amorphous Si3N4 with 4.3 NH2 and 4.3 NH per nm², reaction Ru(dmbd)(CO)3 → Ru(dmbd)(CO)2* + CO (Ru(dmbd)(CO)3 = tricarbonyl(2,3-dimethylbutadiene)ruthenium) at a full inhibitor layer of acetic acid (bound by AcOH + NH2* → C2H3O2* + NH3; 4.3 per nm²), 1.16 nm² cell, gas at 10 Pa
functional: transition-state theory on ωB97M-V//r²SCAN+rVV10
remark: not checked against measurements; a spectator ligand has slipped on or left its metal; its edge-sharing tetrahedra may be unusually reactive; one patch of a glass that a learned potential made; the slab has a lower form; with estimated vibrations
lg(r<sub>net</sub> / s⁻¹) per site, competing pathways excluded, T = 150 °C: -22.3
lg(r<sub>net</sub> / s⁻¹) per site, competing pathways excluded, T = 250 °C: -18.1
lg(r<sub>net</sub> / s⁻¹) per site, competing pathways excluded, T = 350 °C: -15.2

amorphous SiO2 with 4.1 Si-CH3 per nm², reaction HfCl4 → HfCl3* + Cl*, 1.45 nm² cell, gas at 10 Pa
functional: transition-state theory on r²SCAN+rVV10
remark: this method missed its lab check on sticking probabilities; an unconfirmed saddle; may include the release of crowding strain; one patch of a glass that a learned potential made; the slab may have a lower form; with estimated vibrations
lg(r<sub>net</sub> / s⁻¹) per site, competing pathways excluded, T = 150 °C: -13.0
lg(r<sub>net</sub> / s⁻¹) per site, competing pathways excluded, T = 250 °C: -10.5
lg(r<sub>net</sub> / s⁻¹) per site, competing pathways excluded, T = 350 °C: -8.7
lg(r<sub>net</sub> / s⁻¹) per site, competing pathways excluded, T = 450 °C: -7.4

clean W(110), reaction [C2H3O2]* + HfCp(OMe)3 → OMe* + [C2H3O2]Hf(C5H5)(OMe)2* (HfCp(OMe)3 = (cyclopentadienyl)trimethoxohafnium) at a full inhibitor layer of acetic acid (bound by AcOH → C2H3O2* + ½ H2; 7.4 per nm²), 1.48 nm² surface unit cell, gas-phase pressure of 10 Pa
functional: transition-state theory on r²SCAN+rVV10
remark: not checked against measurements; from a constrained structure, not a true saddle; the final products' energy is unknown; with estimated vibrations
lg(r<sub>net</sub> / s⁻¹) per site, competing pathways excluded, T = 150 °C: -59.8
lg(r<sub>net</sub> / s⁻¹) per site, competing pathways excluded, T = 250 °C: -49.8
lg(r<sub>net</sub> / s⁻¹) per site, competing pathways excluded, T = 350 °C: -43.0

clean Ru(0001), reaction Ru(dmbd)(CO)3 → Ru(dmbd)(CO)2* + CO* (Ru(dmbd)(CO)3 = tricarbonyl(2,3-dimethylbutadiene)ruthenium) at a full inhibitor layer of butanethiol (bound by BuSH → C4H9S* + ½ H2; 5.7 per nm²), 1.57 nm² surface unit cell, gas-phase pressure of 10 Pa
functional: transition-state theory on optB88-vdW//r²SCAN+rVV10
remark: not checked against measurements; from a constrained structure, not a true saddle; other bonds change too; the final products' energy is unknown; the inhibitors move aside, over an unknown barrier; the top may be a constrained point on the way into the layer; with estimated vibrations
lg(r<sub>net</sub> / s⁻¹) per site, competing pathways excluded, T = 150 °C: -44.2
lg(r<sub>net</sub> / s⁻¹) per site, competing pathways excluded, T = 250 °C: -36.3
lg(r<sub>net</sub> / s⁻¹) per site, competing pathways excluded, T = 350 °C: -30.9

amorphous Al2O3 with 7.2 OH per nm², reaction Mo(CO)6 → Mo(CO)5* + CO at a full inhibitor layer of methanesulfonic acid (bound by MeSO3H + OH* → CH3SO3* + H2O; 3.6 per nm²), less one molecule per cell,, 1.11 nm² cell, gas at 10 Pa
functional: transition-state theory on HSE06-D3(BJ)//r²SCAN+rVV10
remark: not checked against measurements; from a constrained structure, not a true saddle; one patch of a glass that a learned potential made; the slab has a lower form; with estimated vibrations
lg(r<sub>net</sub> / s⁻¹) per site, competing pathways excluded, T = 150 °C: -13.1
lg(r<sub>net</sub> / s⁻¹) per site, competing pathways excluded, T = 250 °C: -10.5
lg(r<sub>net</sub> / s⁻¹) per site, competing pathways excluded, T = 350 °C: -8.8

amorphous HfO<sub>2</sub> surface bearing 6.7 OH groups per nm², reaction O-H* + HfCl4 → O-HfCl3* + HCl at a full inhibitor layer of methanesulfonic acid (bound by MeSO3H + OH* → CH3SO3* + H2O; 4.2 per nm²), less one molecule per cell,, 1.19 nm² surface unit cell, gas-phase pressure of 10 Pa
functional: transition-state theory on rev-vdW-DF2//r²SCAN+rVV10
remark: not checked against measurements; one patch of a glass that a learned potential made; the reference layer relaxed to a lower form; with estimated vibrations
lg(r<sub>net</sub> / s⁻¹) per site, competing pathways excluded, T = 150 °C: 2.2
lg(r<sub>net</sub> / s⁻¹) per site, competing pathways excluded, T = 250 °C: 1.6
lg(r<sub>net</sub> / s⁻¹) per site, competing pathways excluded, T = 350 °C: 1.3